formula & space group & case & functional & remark & result \\
\hline
SiO$_2$/Si(001) interface & - & Si atom (bonded to 1 H at 1.48 Å and 3 Si at 2.31 to 2.35 Å; bonded to the added H; 2.0 Å into the Si from the interface) at N on Si's site with added H (charge 0; 3.5 Å into the Si from the interface) in a stack & HSE06 ΔSCF & atoms' shifts narrowly missed their lab check; one small model of the interface; the frozen core made Si's shifts 12% too large in test molecules & Si 2p core-level shift relative to the mean binding energy inside defect-free Si -0.10 eV \\
diamond cubic Si & Fd$\bar{3}$m & interstitial Zn, charge 0, atom: Si with 4 Si at 2.36 to 2.41 Å and 1 Zn at 2.46 Å, 2.5 Å from the defect & r2SCAN ΔSCF & such values missed their lab check; one k-point can split like atoms by about 0.3 eV; the frozen core may make Si's shifts 10 to 20% too large & Si 2p binding energy shift with respect to the pristine bulk 0.25 eV; initial-state term of ΔE$_B$(Si 2p) (defective minus perfect crystal) 0.35 eV; core-hole screening component of the silicon 2p XPS chemical shift vs. the defect-free crystal -0.10 eV \\